With MACE-MPA-0 (machine-learned potential), we obtain for PbSi4O9 (space group P-6c2) an average volume per atom of 12.4 Å³/atom.
With DFT (PBEsol), we obtain for a neutral In-on-Au antisite (next to 1 Bi, 6 In and 1 Sn) in Au2In2SnBi (space group R3m) (24-atom cell, from the pure elements) a formation enthalpy of 1.13 eV.
With N12, we obtain for Pd5In2Ge (space group Pbam) an electronic DOS in a window of about ±0.4 eV centered on the Fermi energy of 0.376 states/eV per atom.
With HISS, we obtain for intermetallic RuRh2 (001) (space group I4/mmm) (22.7 Å thick film) an electronic DOS in a window of about ±0.2 eV centered on the Fermi energy of 0.722 states/eV per atom.
With DFT (PBEsol), we obtain for palladium gold tin arsenide (Pd4AuSnAs2) (space group Immm) an average volume per atom of 16.8 Å³/atom.
Calculations on a neutral Sb vacancy (next to 2 Al, 2 Ga and 4 Sb) in Ga3AlN2Sb2 (space group P1) (32-atom cell, from the pure elements) with r2SCAN+D3(BJ)-ATM (remark: doubtful: it includes the strain energy of another functional's geometry) yield a formation enthalpy of 0.93 eV.
With DFT-LDA, we obtain for mercury indium chloride (HgInCl) (space group I4/mmm) (remark: doubtful: it includes the strain energy of another functional's geometry) a ΔE_f of -0.56 eV per atom.
With DFT (PBEsol), we obtain for the (11-20) surface of Zr4Sb2AsP (space group P-3m1) (7.7 Å film) an electronic DOS in a window of about ±0.2 eV centered on the Fermi energy of 0.619 states/eV per atom.
With DFT (r2SCAN), we obtain for CrB-type MnB (100) (8.7 Å thick film) an electronic DOS in a window of about ±0.2 eV centered on the Fermi energy of 0.500 states/eV per atom, a near-E_F spin polarization of -23.50 % and a max. atomic spin moment m_s of 3.473 μB.
With hybrid DFT (HSE06), we obtain for germanium at the phosphorus position (site 1 of 2) in B7P2As3Sb2 (space group R3m) (1/6 substitution) (remark: doubtful: it includes the strain energy of another functional's geometry) an energy of substitution of 1.66 eV.
With DFT (r2SCAN), we obtain for gersdorffite-Pca21 (NiAsS) a cell parameter a of 5.677 Å, a b-axis lattice constant of 5.677 Å, a length of lattice vector c of 5.666 Å, a theoretical density of 6.026 g/cc, an average distance from each atom to its closest neighbor of 2.312 Å and a shortest nearest-neighbor distance of 2.304 Å. As measured, NiAsS (gersdorffite) has a density of 5.82 g/cm³.
With DFT (PBEsol), we obtain for intermetallic Ti5Mn4Co (110) (space group P4/mmm) (8.3 Å thick film) a calculated E_gap of 0.00 eV.
With hybrid DFT (HSE06), we obtain for intermetallic Ti4Co5Ag (110) (space group P4/mmm) (8.4 Å thick film) an electronic DOS in a window of about ±0.2 eV centered on the Fermi energy of 0.415 states/eV per atom.
With DFT (r2SCAN), we obtain for intermetallic WAgCu (100) (space group I4mm) (10.9 Å thick film) a surface energy of 1.97 J/m².
Calculations on L10 IrV (101) (space group P4/mmm) (13.1 Å thick film) with DFT (r2SCAN) yield an electronic DOS in a window of about ±0.2 eV centered on the Fermi energy of 0.796 states/eV per atom.
Calculations on intermetallic Y6Ru5Ag (001) (space group Immm) (21.5 Å thick film) with DFT (r2SCAN) yield an electronic DOS in a window of about ±0.2 eV centered on the Fermi energy of 0.622 states/eV per atom.
Calculations on intermetallic Ba2PtPd (space group P21/m) with DFT (r2SCAN) yield a cell parameter a of 6.229 Å, a b-axis lattice constant of 4.678 Å, a length of lattice vector c of 8.799 Å, a theoretical density of 7.977 g/cc, an average distance from each atom to its closest neighbor of 3.056 Å and a β (conventional cell) of 110.7 degrees.
Calculations on intermetallic LuScNi2Ga4 (space group Amm2) with DFT (PBEsol) yield a bulk modulus B_0 of 117 GPa.
Calculations on the (11-20) surface of SrPt2Ge (space group P63/mmc) (10.8 Å film) with hybrid DFT (HSE06) yield a work function φ of 3.82 eV.
With DFT (PBEsol), we obtain for calcium tungsten oxide (CaWO4) (space group C2/c) (remark: doubtful: it relaxed to a cell whose proportions differ from the given one's by over 8%) a calculated largest energy gap near the Fermi level of 4.094 eV and a calculated electronic gap between occupied and empty levels of 4.094 eV.
Calculations on cadmium at the tin position (site 1 of 3) in intermetallic CaNb6Sn6 (space group P6/mmm) (1/12 substitution) with DFT (r2SCAN) yield an electronic DOS in a window of about ±0.4 eV centered on the Fermi energy of 0.578 states/eV per atom.
Calculations on Nb4VSn2 (space group R-3m) with SevenNet-0 (machine-learned potential) yield a lowest optical phonon frequency at Γ (imaginary shown as negative) of 64.45 1/cm.
With DFT (r2SCAN), we obtain for bromine at the selenium position (site 3 of 5) in W3NbSe5Te3 (space group P3m1) (1/15 substitution) (remark: doubtful: it includes the strain energy of another functional's geometry) an energy of substitution of 1.52 eV.
With DFT (PBEsol), we obtain for antimony at the selenium position (site 2 of 2) in Ge6S3Se2Te (space group Cm) (1/6 substitution) a calculated electronic gap between occupied and empty levels of 0.000 eV.